Formula; Space group; Case; Method; Result; experiment
NaPt8; C2/m; (10-1) surface; r2SCAN; surface energy 1.5 J m-2; -
Ba2ZnTeF4; #6; -; r2SCAN; cell volume per atom 21 A^3/atom; -
Hf9N10H2; #164; -; a search for other structures (r2SCAN, from learned potentials' guesses); energy of the lowest competing structure found in a search relative to this crystal 36 meV per atom; -
La2Cu2Te; R-3m; -; r2SCAN; "mass density 6.70 g/cm^3; E_compound − E_competing phases 30 meV per atom; cohesive energy of the solid 4.41 eV per atom; electronic density of states at the Fermi level N(E_F) 0.85 per eV per atom"; -
AlPO4; I41/a; -; r2SCAN; "shear modulus 43 GPa; E 105 GPa"; AlPO4 (berlinite, P3121): shear modulus 33 GPa (298 K, isotropic average, constant electric field)
zinc-blende GeSi; F-43m; -; derived from HSE06, and from the study of doping limits (r2SCAN, against HSE06's band edges); separation of the n-type and p-type Fermi-level pinning energies 3.28 eV; -
WPt3; #59; -; r2SCAN; "mass density 20.98 g/cm^3; E_compound − E_competing phases 15 meV per atom; cohesive energy of the solid 6.54 eV per atom; electronic density of states at the Fermi level N(E_F) 0.60 per eV per atom"; -
UVO3(AsO4)(SeO4); #2; -; r2SCAN+D4; cell volume per atom 16 A^3/atom; -
CaZr2ON2; I4/mmm; -; r2SCAN; cell volume per atom 13 A^3/atom; -
V3(PO4)2; R-3m; -; r2SCAN+U; "maximum on-site magnetic moment 2.20 Bohr magnetons; spontaneous magnetization 0.00 T; energy of the lowest non-ferromagnetic order relative to the ferromagnetic state -213 meV per magnetic atom"; -
Mg2PdAu5Zn2Al2; #164; (11-20) facet, slab: large; the study of adsorption in BEEF-vdW (on RPBE's structures); "standard deviation of the hydrogen adsorption energy over the BEEF-vdW ensemble 0.15 eV; BEEF-vdW uncertainty in the adsorption energy of CO 0.14 eV; σ_BEEF-vdW(ΔE_ads(H) − ΔE_ads(CO)) 0.14 eV"; -
Fe2SiO4 olivine; -; -; r2SCAN+U; theoretical VBM–CBM gap 2.5 eV; -